Simulation summary

At the HSE06 hybrid DFT level, a (001)-oriented surface of ZrZn2F8 in C2/m, monoclinic (4.3 Å thick) shows an ionization energy of 9.87 eV.